rhombohedral Ni4In2RhRuO12 (R3) was studied in r2SCAN meta-GGA, where its formation energy per atom equals -1.24 eV/atom.